Calculated properties

r²SCAN predicts that SrAg(SO₄)₂ (space group P-1, no. 2) has an elastic tensor component C45 of 0.5 GPa, an elastic tensor component C46 of -0.8 GPa and an elastic tensor component C56 of -8.6 GPa.

r2SCAN+rVV10 gives C₁₃H₁₄MnNO₃ (space group C2, no. 5) an elastic tensor component C44 of 5.4 GPa, an elastic tensor component C55 of 5.7 GPa, an elastic tensor component C66 of 6.7 GPa, an elastic tensor component C15 of 1.5 GPa, an elastic tensor component C25 of -0.3 GPa and an elastic tensor component C35 of -1.8 GPa.

r2SCAN+rVV10 gives C₆H₁₀N₃O₁₁P₂Tb (space group C2/c, no. 15) an elastic tensor component C46 of -0.8 GPa.

r²SCAN predicts that SrZrTiIr₂ (space group I-4m2, no. 119) has an elastic tensor component C11 of 146 GPa, an elastic tensor component C12 of 124 GPa, an elastic tensor component C13 of 94.2 GPa, an elastic tensor component C33 of 172 GPa, an elastic tensor component C44 of 31.1 GPa and an elastic tensor component C66 of 46.1 GPa.